DFT results

amorphous In-Ga-Zn-O (In:Ga:Zn = 1:4:1), Ga atom (bonded to 4 O; 2.58 Å from the defect) at an O vacancy holding two H (charge +2; as one H on metal and a hydroxyl; the missing O was bonded to 1 In, 1 Ga and 1 Zn; nearest metals Ga at 2.1 Å, Zn at 2.2 Å, In at 2.7 Å, Ga at 2.8 Å and Zn at 3.1 Å) / r²SCAN (remark: not checked against measurements; a learned potential made the glass; without the cell's charged background, about 0.2 eV higher per unit of positive charge; with the core hole its sign may differ) / initial-state chemical shift of the Ga 1s binding energy from its mean in the defect-free film: 0.30 eV / initial-state chemical shift of the Ga 1s XPS binding energy from the same atom's defect-free value: 0.20 eV
amorphous In-Ga-Zn-O (In:Ga:Zn = 1:2:1), Ga atom (bonded to 4 O and 1 H; to 4 O without the defect; 2.06 Å from the defect) at an O vacancy with two H 2.2 and 4.7 Å away (charge +2; as one H on metal and a hydroxyl; the missing O was bonded to 2 In, 1 Ga and 1 Zn; the metals nearest to the vacant site are Zn at 2.0 Å, Ga at 2.1 Å, In at 2.5 Å, In at 2.9 Å and Ga at 3.2 Å) / r²SCAN (remark: not checked against measurements; a learned potential made the glass; without the cell's charged background, about 0.2 eV higher per unit of positive charge; with the core hole its sign may differ) / initial-state chemical shift of the Ga 1s binding energy from its mean in the defect-free film: 0.17 eV / initial-state chemical shift of the Ga 1s XPS binding energy from the same atom's defect-free value: 0.05 eV
amorphous In-Ga oxide (In:Ga = 2:1), Ga atom (bonded to 4 O; 2.89 Å from the defect) at interstitial H (charge -1; as a hydroxyl; nearest metals In at 2.5 Å, Ga at 2.7 Å, In at 2.8 Å, In at 2.8 Å and Ga at 2.9 Å) / r²SCAN (remark: not checked against measurements; a learned potential made the glass; it may ionize in a larger cell; metals trap two of the electrons, and in HSE06 such forms are almost never as stable as charge +1; includes a lasting rearrangement of the glass; without the cell's charged background, about 0.2 eV higher per unit of positive charge; with the core hole its sign may differ) / initial-state chemical shift of the Ga 1s binding energy from its mean in the defect-free film: -0.34 eV / initial-state chemical shift of the Ga 1s XPS binding energy from the same atom's defect-free value: -0.69 eV
amorphous Ga-Zn-O with Ga:Zn = 5:1, Ga atom (bonded to 4 O; 3.47 Å from the defect) at an O vacancy holding one H (charge -1; as H on metal; the missing O was bonded to 3 Ga; nearest metals Ga at 1.5 Å, Ga at 1.5 Å, Ga at 1.8 Å, Ga at 3.3 Å and Ga at 3.5 Å) / r²SCAN (remark: not checked against measurements; a learned potential made the glass; metals trap two of the electrons; without the cell's charged background, about 0.2 eV higher per unit of positive charge; with the core hole its sign may differ) / initial-state chemical shift of the Ga 1s binding energy from its mean in the defect-free film: 0.28 eV / initial-state chemical shift of the Ga 1s XPS binding energy from the same atom's defect-free value: -0.07 eV
amorphous Ga2O3 (a-Ga2O3), Ga atom (bonded to 4 O; 3.68 Å from the defect) at interstitial H (charge -1; as H on metal; nearest metals Ga at 1.6 Å, Ga at 1.8 Å, Ga at 2.8 Å, Ga at 2.8 Å and Ga at 3.0 Å) / r²SCAN (remark: not checked against measurements; a learned potential made the glass; usually not the lowest form at this charge; includes a lasting rearrangement of the glass; without the cell's charged background, about 0.2 eV higher per unit of positive charge; with the core hole its sign may differ) / initial-state chemical shift of the Ga 1s binding energy from its mean in the defect-free film: -0.10 eV / initial-state chemical shift of the Ga 1s XPS binding energy from the same atom's defect-free value: 0.11 eV